First-principles data

When Sc on Si's site next to interstitial C in 4H-SiC [P63mc] (4H polytype, charge -2, spin 1/2, on the quasi-cubic site of Si, about Cs symmetry, nucleus: Si with 4 C at 1.73 to 1.88 Å, 1.73 Å from the atom with the most spin, mean of 2 alike) is calculated with HSE06 (remark: the isotropic part lacks core polarization), the ²⁹Si isotropic hf coupling (Axx + Ayy + Azz)/3 is 13.9 MHz and the anisotropic part b of the silicon-29 hyperfine interaction (where A∥ = a + 2b) is -1.11 MHz.